Calculated properties

1. Na2O3S (P-3): r²SCAN ΔEf -1.81 eV atom⁻¹; vs experimental value: formation enthalpy = -263.1 kcal/mol (298 K)
2. O7Pb3Ti2 (Cmc21): HSE06 calculated band gap 3.56 eV
3. ordered Hf0.75Ti0.25N (R-3m): the Boltzmann equation for a metal (on r2SCAN's electron-phonon coupling, with PBEsol's spin-orbit correction) conduction-electron mean free path at 300 K calculated with r2SCAN plus any correction for spin-orbit interaction 3.8 nm, resistivity due to phonon scattering at 300 K, calculated with the r2SCAN functional and any correction for spin-orbit interaction 23.91 micro-ohm cm, electrical resistivity of a square nanowire 8 nm wide at 300 K (r2SCAN, with any SOC correction) 32.4 micro-ohm cm, electron Drude lifetime τD at T = 300 K from r2SCAN, with spin–orbit correction if any 4.2 fs, ratio of the resistivity along the least conductive direction to that along the most conductive 1.15, ρel-ph (T = 300 K, lowest-resistivity direction) 22.88 micro-ohm cm
4. LuAuO2 (P63/mmc): r²SCAN shear elastic modulus 32 GPa, Young's modulus (Y) 88 GPa
5. Sb4SiSnZn2 (I-4): r²SCAN aa component of the lattice thermal conductivity tensor at 300 K (BTE with r2SCAN force constants) 12.90 W/m·K, lattice thermal conductivity along the b axis at 300 K (BTE, r2SCAN) 12.90 W/m·K, c-axis phonon thermal conductivity κph at T = 300 K (Boltzmann transport equation, r²SCAN meta-GGA) 11.29 W/m·K, phonon mean free path at which the normalized cumulative κL reaches 0.5 (BTE with r2SCAN, T = 300 K) 219.1 nm, r2SCAN-BTE orientationally averaged lattice thermal conductivity at 300 K in the isotopically pure limit 12.66 W/m·K, four-phonon scattering rate of heat-carrying phonons normalized to their total rate at 300 K (Boltzmann equation, r2SCAN functional) 12.0 %
6. ordered In1.5Ga0.5O3 (R3), temperature: 900, bands: hse06, carriers: electrons, doping: 19: AMSET without the carriers' screening of phonons (r2SCAN's bands fitted to HSE06's, with spin-orbit coupling) n-type carrier mobility at 900 K computed with AMSET 29 cm²/Vs, electron mobility μe at 900 K along the second-highest-mobility axis (AMSET) 30 cm²/Vs, POP share of the total electron scattering rate at 900 K (pure crystal) 98 %, polar optical phonon scattering rate of electrons in the pure crystal at 900 K 251.3 per ps, electron mobility at n = 10¹⁹ cm⁻³ and 900 K (AMSET) 25 cm²/Vs, n-type electrical conductivity from AMSET at a carrier density of 10¹⁹ cm⁻³ and T = 900 K 40 S/cm
7. CaSe5Zn4 (P3m1), (11-20) slab: r²SCAN E_vac − E_VBM 5.12 eV
8. CuPt-ordered Ga0.5Al0.5As (R3m): r2SCANh ΔEf -0.57 eV atom⁻¹
9. wurtzite LiBr (P63mc): r²SCAN ΔEf -1.74 eV atom⁻¹; vs experimental value: LiBr (NaCl type, Fm-3m): formation enthalpy = -83.9 kcal/mol (298 K)
10. double perovskite Ba2LiO6Re: G0W0 with spin-orbit coupling calculated band gap 3.63 eV
11. ordered LaSe1.75S0.25 (P1), temperature: 300, mass of: S, mass: 79.0: Boltzmann equation in r2SCAN, with S's mass set to 79 directionally averaged κL at 300 K from the r2SCAN phonon BTE with one element's mass altered 1.83 W/m·K, maximum directional κL at 300 K from the r2SCAN phonon Boltzmann transport equation with one element's mass modified 1.94 W/m·K, lattice thermal conductivity along the least conductive direction at 300 K (BTE, r2SCAN, one element's atomic mass modified) 1.66 W/m·K, ratio of maximum to minimum directional lattice thermal conductivity at 300 K from the Boltzmann transport equation with r2SCAN and an altered atomic mass for one element 1.17, κ_lat (avg., isotopically pure, 300 K, r2SCAN-BTE, mass of one element modified) 1.86 W/m·K, mean fractional linewidth ⟨Γ/ω⟩ at T = 300 K from the phonon BTE (r2SCAN, one element assigned a different mass) 1.62 %
12. MgAl2O4 spinel (Fd-3m), temperature: 300: PBEsol phonon contribution to the thermal conductivity along c at 300 K (Peierls–Boltzmann equation, GGA-PBEsol) 33.19 W/m·K; vs experimental value: thermal conductivity = 14.6 W/(m K) (spinel, 300 K)
13. BeSiP2 (I-42d): perturbation theory (r2SCAN) optical dielectric constant (AMSET input) 8.7
14. Au4Ta (I4/mmm): r²SCAN bulk modulus K 169 GPa
15. Li2O16Ti6Zn3 (P21), (101) slab: r²SCAN surface formation energy 1.01 J/m^2
16. AgCuSnTe4Zn (I-4), (123) slab: r2SCAN+rVV10 surface formation energy 0.49 J/m^2
17. Bi3NdS6 (P21/m): r2SCAN+rVV10 average volume per atom 25.6 Å^3/atom
18. MgTe3Zn2 (Cc): HSE06 BTE-calculated κ_latt in the direction of easiest heat flow at 300 K (DFT-HSE06) 12.78 W/m·K
19. CuO6Y3 (P-1): Meep, on r2SCAN+U with the gap of HSE06 extinction ratio of the wire grid at 193 nm 3.8 dB, WGP transmittance at 193 nm 71 %
20. wolframite-type MgWO4 (P2/c): r2SCAN+U magnetization M 0.00 μB per atom
21. Ga4Ho3 (Immm), (001) slab: r2SCAN+rVV10 surface formation energy 1.08 J/m^2
22. Al3FeMn2 (P4/mmm), (103) slab: r²SCAN surface formation energy 1.59 J/m^2
23. HfCuCd2 (I4/mmm): r²SCAN ΔEf -0.06 eV atom⁻¹
24. O14Sr5W3 (Cc): HSE06 (remark: without LO-TO splitting) ω_max(Γ) 977 cm^-1
25. Ca3Cu4Si4 (Immm): r²SCAN ξ0 (clean limit, r2SCAN) 4961 nm, λL (clean limit, r2SCAN) 51 nm, λep⟨(ħω)²⟩ with the r²SCAN functional 206 meV², ω_log 18.5 meV
26. Ca2B2O5 (P21/c): Boltzmann equation in r2SCAN Wigner coherence term as a fraction of the total lattice thermal conductivity at 300 K (r2SCAN, Boltzmann transport) 14.85 %, max/min LTC anisotropy at 300 K (DFT-r2SCAN + BTE) 1.41, κ_lat along the lowest-conductivity axis (T = 300 K, r²SCAN) 3.21 W/m·K, average frequency-normalised phonon linewidth at 300 K (Boltzmann transport, r2SCAN) 2.16 %, average lattice thermal conductivity at 300 K from the Boltzmann transport equation with r2SCAN 3.74 W/m·K
27. O4Sn2Ti (P42/mbc): r2SCANh ion-clamped dielectric constant 6.04, lowest zone-center optical phonon frequency 49 cm^-1, highest Γ-point phonon frequency including LO–TO splitting 670 cm^-1
28. Ag2Ba2CeS5 (C2/m): HSE06 calculated band gap 1.42 eV
29. Ag2CdGeTe4 (I-4), (101) surface, another cut: r²SCAN surface formation energy 0.30 J/m^2
30. S2Sc3Se2 (C2/m): anisotropic Eliashberg theory in r2SCAN anisotropic Eliashberg Tc (r2SCAN, with any spin-orbit correction) 0.0 K
31. Hf2Sb3Te (Pnnm): r2SCAN+rVV10 second-largest principal plasma energy ħω_p as a fraction of the largest 0.93, solar absorptance αs (flat surface) 48 %, T_vis (daylight, 10 nm thick film) 21 %, plasmonic figure of merit −ε′/ε″ at 633 nm 0.00, reflectance at 633 nm 50 %, difference in %R between polarizations (λ = 633 nm) 3 points
32. ScInS3 (R3m), (10-14) surface: r2SCAN+rVV10 surface formation energy 0.77 J/m^2